Calculated properties

Within r2SCAN, Si: silicon with 1 Pd and 2 H added, and 1 Si removed, in charge state −1, structure c0b74b is found to have a total energy change from the initial state of -2.36 eV.
MgO: MgO with 1 C, 1 O and 3 H added, and 1 Mg removed, in charge state +1, structure 85aaf4 was studied in PBEsol, where its total energy change from the initial state equals -0.35 eV.
GaN: GaN with 1 C and 1 Mg added, and 2 Ga and 1 N removed, in charge state −2, structure d8c690 was studied in PBEsol, where its total energy change from the initial state equals -1.06 eV.
Within PBEsol, configuration 677453 of the (+2 Ti, +2 H, −2 Hf) defect in m-HfO2 is found to have a total energy change from the initial state of -1.23 eV.
Within PBEsol, SiC: 4H-SiC with 2 C and 1 O added, and 1 Si removed, in charge state −1, structure 91a68a is found to have a total energy change from the initial state of -15.28 eV.
Within r2SCAN, InAs: InAs with 4 As added, in charge state +1, structure 9d4eb1 is found to have a total energy change from the initial state of -1.11 eV.